r²SCAN+rVV10 gives the (0001) rhombohedral RbIn surface (space group R-3m) a surface energy σ of 0.07 J/m².
r²SCAN+rVV10 gives the (110) surface of Hg4Se3S (space group Pmn21) a surface energy σ of 0.25 J/m².
r²SCAN gives the (11-20) rhombohedral MgHfO3 surface (space group R3c) (alternative termination) a surface energy σ of 1.83 J/m².
r²SCAN predicts that the (11-1) monoclinic Cu2HgSnTe2Se2 surface (space group C2) has a surface energy σ of 0.35 J/m².
r²SCAN predicts that the (001) orthorhombic Cu2GeTeS2 surface (space group Cmc2_1) (remark: may be polar) has a surface energy σ of 0.37 J/m².
r²SCAN gives the (110) tetragonal Mn4N3 surface (space group P4/mmm) a surface energy σ of 0.95 J/m².
GGA-PBEsol gives the (001) tetragonal NbP surface (space group I4_1md) a surface energy σ of 2.53 J/m².
r²SCAN predicts that the (102) tetragonal Ag3Al surface (space group P4/nmm) has a surface energy σ of 0.94 J/m².
r²SCAN gives the (31-42) rhombohedral Sc6VO12 surface (space group R-3) a surface energy σ of 0.84 J/m².
r²SCAN predicts that the (111) cubic LiCa4Ga surface (space group F-43m) has a surface energy σ of 0.53 J/m².
r²SCAN gives the (013) orthorhombic Er5Sc2Pd2Te2 surface (space group Imm2) a surface energy σ of 0.97 J/m².
r²SCAN+rVV10 predicts that the (021) orthorhombic Ca11Cu4In9 surface (space group Cmmm) has a surface energy σ of 0.98 J/m².
LDA predicts that the (0001) surface of Y3GaN2 (space group P63/mmc) has a surface energy σ of 1.54 J/m².
r²SCAN gives the (101) triclinic Na6ScNb3Si6O24 surface (space group P1) (remark: may be polar) a surface energy σ of 1.16 J/m².
r²SCAN predicts that the (11-23) rhombohedral Lu2FeAl3 surface (space group R-3m) has a surface energy σ of 1.52 J/m².
r²SCAN gives the (210) tetragonal Zr4PtGa surface (space group P4/mcc) a surface energy σ of 1.95 J/m².
r²SCAN gives the (11-20) hexagonal Sc6MnSb2 surface (space group P-62m) a surface energy σ of 1.12 J/m².
r²SCAN gives the (100) surface of NiGaGe (space group F-43m) (no spin) a surface energy σ of 1.49 J/m².
r²SCAN predicts that the (01-12) surface of Mn3C2 (space group R-3c) has a surface energy σ of 1.75 J/m².
r²SCAN gives the (211) cubic MoN2 surface (space group Fd-3m) (remark: may be polar) a surface energy σ of 1.10 J/m².
r²SCAN gives the (011) surface of HfW2O8 (space group P2/c) (remark: perhaps lowered by a distortion) a surface energy σ of 0.40 J/m².
r²SCAN gives the (103) surface of SrPbBr2F2 (space group P4mm) a surface energy σ of 0.35 J/m².
r²SCAN+rVV10 gives the (11-1) triclinic NbSe2Br2 surface (space group P-1) a surface energy σ of 0.23 J/m².
r²SCAN+rVV10 gives the (10-1) monoclinic Nb2Se2S surface (space group P2_1/m) a surface energy σ of 0.38 J/m².